* C15 ScAl2 in Fd-3m: r2SCAN density 3.05 g/cm³, energy above competing phases -53 meV/atom, cohesive energy 4.27 eV/atom, states at Fermi level 0.57 per eV per atom; vs observed: density = 3.017 g/cm³ (X-ray density)
* SnTaS2 in P63/mmc, #194: vdW-DF-cx density 7.36 g/cm³, energy above competing phases -27 meV/atom, states at Fermi level 0.26 per eV per atom; vs observed: density = 7.31 g/cm³ (density from cell, neutron powder diffraction)
* ZrBeSi in P63/mmc, #194: r2SCAN density 4.89 g/cm³, energy above competing phases -106 meV/atom, cohesive energy 5.50 eV/atom, states at Fermi level 0.12 per eV per atom; vs observed: density = 4.95 g/cm³ (filled NiAs type, X-ray diffraction)
* layered LiRhO2 in R-3m: r2SCAN density 6.23 g/cm³
* Na4BN2(N3) in P2/m, #10: r2SCAN density 2.16 g/cm³, energy above competing phases 41 meV/atom, cohesive energy 3.84 eV/atom
* Cs2KSc3Hf2S10 in Cm, #8: r²SCAN+rVV10 density 3.85 g/cm³, energy above competing phases 8 meV/atom, cohesive energy 5.30 eV/atom
* Rb3Lu2(AsO4)3 in R-3c, #167: r2SCAN density 5.03 g/cm³, energy above competing phases 39 meV/atom, cohesive energy 4.96 eV/atom
* ZnBr2 in R-3m, #166: r²SCAN+D4 density 4.91 g/cm³, energy above competing phases 54 meV/atom; vs observed: ZnBr2 (I41/acd): density = 4.22 g/cm³
* CuBeSe2 in P-4m2, #115: r2SCAN density 5.15 g/cm³, energy above competing phases 43 meV/atom, cohesive energy 3.71 eV/atom, states at Fermi level 0.54 per eV per atom
* Nb4NiP in P4/mcc, #124: r2SCAN density 8.18 g/cm³, energy above competing phases 60 meV/atom, cohesive energy 6.13 eV/atom, states at Fermi level 0.73 per eV per atom
* LiSrBrCl2 in P63/mmc: r2SCAN density 2.95 g/cm³, cohesive energy 3.84 eV/atom
* HfZrPdN in Cmcm, #63: r2SCAN density 10.66 g/cm³, energy above competing phases 71 meV/atom, cohesive energy 6.51 eV/atom, states at Fermi level 0.77 per eV per atom